{"compound": "Sn2Si2Ge3C", "space_group": "Cm", "method": "PET-MAD-S 1.6 (machine-learned potential)", "formation energy from the elements [eV/atom]": 0.41}
{"compound": "ordered In0.5Al0.5N", "space_group": "I-42d, no. 122", "method": "PET-OMAD-S (machine-learned potential)", "formation energy from the elements [eV/atom]": -0.73}
{"compound": "Ga2Te2Se", "space_group": "Cc, no. 9", "method": "PBEsol", "formation energy from the elements [eV/atom]": -0.36}
{"compound": "Fe4AlGeO8", "space_group": "F-43m, no. 216", "method": "r2SCAN", "remark": "doubtful: it includes the strain energy of another functional's geometry", "formation energy from the elements [eV/atom]": -1.89}
{"compound": "ordered AlP0.5As0.5", "space_group": "Pm, no. 6", "method": "PET-MAD-S 1.6 (machine-learned potential)", "formation energy from the elements [eV/atom]": -0.67}
{"compound": "Cd4ZnHg3Se8", "space_group": "Cm", "method": "PBE", "formation energy from the elements [eV/atom]": -0.47}
{"compound": "Pb2Si4C5Ge", "space_group": "Cm, no. 8", "method": "LAK", "remark": "doubtful: it includes the strain energy of another functional's geometry", "formation energy from the elements [eV/atom]": 0.58}
{"compound": "InGaAlAs3", "space_group": "P3m1, no. 156", "method": "PBE+D3(BJ)", "remark": "doubtful: it includes the strain energy of another functional's geometry", "formation energy from the elements [eV/atom]": -0.27}
{"compound": "delafossite AgInO2", "space_group": "R-3m", "method": "MACE-MPA-0 (machine-learned potential)", "formation energy from the elements [eV/atom]": -1.18}
{"compound": "ordered SrCaSn0.25Ge0.75", "space_group": "Pm, no. 6", "method": "RPBE+D3", "remark": "doubtful: it includes the strain energy of another functional's geometry", "formation energy from the elements [eV/atom]": -0.59}
{"compound": "TaNb2C3", "space_group": "I4/mmm, no. 139", "method": "PET-OMat-S (machine-learned potential)", "formation energy from the elements [eV/atom]": -0.57}
{"compound": "ordered ZnTe0.25S0.25Se0.5", "space_group": "Cm, no. 8", "method": "PET-OMAD-S (machine-learned potential)", "formation energy from the elements [eV/atom]": -0.61}
{"compound": "TaNb3P3N", "space_group": "Pm, no. 6", "method": "revTPSS", "remark": "doubtful: it includes the strain energy of another functional's geometry", "formation energy from the elements [eV/atom]": -0.92}
{"compound": "Sc2F3Br3", "space_group": "R3, no. 146", "method": "LDA", "remark": "doubtful: it includes the strain energy of another functional's geometry", "formation energy from the elements [eV/atom]": -3.06}
{"compound": "TiMo2VTe8", "space_group": "Pm", "system": "sheet, 1 layer", "method": "LDA", "formation energy from the elements [eV/atom]": -0.29}
{"compound": "ZrSe2", "space_group": "P2_1/c, no. 14", "method": "rev-vdW-DF2", "remark": "doubtful: it includes the strain energy of another functional's geometry", "formation energy from the elements [eV/atom]": -1.28}
{"compound": "wurtzite ZnO", "space_group": "P63mc", "method": "PBEsol", "remark": "doubtful: it includes the strain energy of another functional's geometry", "formation energy from the elements [eV/atom]": -1.45, "lab value": "formation enthalpy = -348 kJ/mol (298 K)"}
{"compound": "ThCr2Si2-type BaPd2As2", "space_group": "I4/mmm, no. 139", "method": "PW91", "remark": "doubtful: it includes the strain energy of another functional's geometry", "formation energy from the elements [eV/atom]": -0.80}
{"compound": "ordered ZrSnS3.5Se0.5", "space_group": "P3m1, no. 156", "method": "PBE", "remark": "doubtful: it includes the strain energy of another functional's geometry", "formation energy from the elements [eV/atom]": -0.92}
{"compound": "In3NPAs", "space_group": "P3m1, no. 156", "method": "PBEsol", "formation energy from the elements [eV/atom]": 0.03}
{"compound": "ordered Sn0.5Si0.5STe0.25Se0.75", "system": "sheet", "method": "vdW-DF-C09", "remark": "doubtful: it includes the strain energy of another functional's geometry", "formation energy from the elements [eV/atom]": -0.33}
{"compound": "ordered InTe0.25Se0.5S0.25", "space_group": "Pm, no. 6", "system": "sheet, 1 layer", "method": "PBE+D3(BJ)", "formation energy from the elements [eV/atom]": -0.38}
{"compound": "spinel ZnIn2O4", "space_group": "Fd-3m", "method": "PBEsol", "formation energy from the elements [eV/atom]": -1.61}
{"compound": "TiSnSe2Te2", "space_group": "Pm, no. 6", "system": "sheet, 1 layer", "method": "r2SCAN+D3(BJ)", "formation energy from the elements [eV/atom]": -0.55}